Computed values

* Rh(211) with adsorbed BH2OC(CF3)(CHC(CF3)(O)): RPBE//rev-vdW-DF2 (remark: the same calculation in rev-vdW-DF2 missed its lab check on binding energies) harmonic Gibbs free energy of adsorption at 10 Pa and 200 °C 0.70 eV, harmonic Gibbs free energy of adsorption at 10 Pa and 300 °C 1.00 eV, harmonic Gibbs free energy of adsorption at 10 Pa and 400 °C 1.29 eV
* NO adsorbed on the Ru(0001) surface: optB88-vdW//rev-vdW-DF2 (remark: the same calculation in rev-vdW-DF2 missed its lab check on binding energies) harmonic Gibbs free energy of adsorption at 10 Pa and 200 °C -1.57 eV, harmonic Gibbs free energy of adsorption at 10 Pa and 300 °C -1.32 eV, harmonic Gibbs free energy of adsorption at 10 Pa and 400 °C -1.07 eV
* MoF4 adsorbed on the Mo(110) surface: RPBE//rev-vdW-DF2 (remark: the same calculation in rev-vdW-DF2 missed its lab check on binding energies) harmonic Gibbs free energy of adsorption at 10 Pa and 200 °C -1.24 eV, harmonic Gibbs free energy of adsorption at 10 Pa and 300 °C -0.94 eV, harmonic Gibbs free energy of adsorption at 10 Pa and 400 °C -0.63 eV
* SiI3CH3 on the Mo/Si-terminated (110) surface of tetragonal MoSi2: optB88-vdW//rev-vdW-DF2 (remark: the same calculation in rev-vdW-DF2 missed its lab check on binding energies) harmonic Gibbs free energy of adsorption at 10 Pa and 200 °C -1.54 eV, harmonic Gibbs free energy of adsorption at 10 Pa and 300 °C -1.26 eV, harmonic Gibbs free energy of adsorption at 10 Pa and 400 °C -0.98 eV
* CH3NH2* on Si-terminated C54-TiSi2(111): r2SCAN+rVV10//rev-vdW-DF2 (remark: the same calculation in rev-vdW-DF2 missed its lab check on binding energies) harmonic Gibbs free energy of adsorption at 10 Pa and 200 °C 0.36 eV, harmonic Gibbs free energy of adsorption at 10 Pa and 300 °C 0.61 eV, harmonic Gibbs free energy of adsorption at 10 Pa and 400 °C 0.86 eV